{"compound": "tetragonal Ge1 Hg1 Mg1 P4 Pb1", "space_group": "I4̄, #82", "method": "rSCAN", "E_form [eV per atom]": -0.10}